Calculated properties

LDA run on PbSb2S4 (R-3m) finished: computed min. direct gap = 0.151 eV; vs expt.: PbSb2S4 (zinkenite, F5_6 orthorhombic, Pnma): band gap 1.13 eV (300 K, photoconductivity spectra)
LDA run on trigonal ordered Rb0.5Na0.5ZnAs (P-3m1) finished: computed min. direct gap = 0.429 eV
WC run on MgV2O6 (C2/m) finished: computed min. direct gap = 2.694 eV
HISS run on orthorhombic BeB2C2 (Pnnm) finished: computed min. direct gap = 3.070 eV
B1WC run on tetragonal RbScO2 (P4/nmm) finished: computed min. direct gap = 5.130 eV
LDA run on InGa2P3 (P3m1), -0.8% biaxial strain in the (0001) plane finished: computed min. direct gap = 0.993 eV
AM05 run on tetragonal In2AlN3 (I-4m2), +1.5% biaxial strain parallel to (001) finished: computed min. direct gap = 0.524 eV
LC-ωPBE run on rhombohedral Al6BP7 (R3m) (remark: doubtful: the result may have an error that comes from the set-up or the analysis) finished: computed min. direct gap = 10.90 eV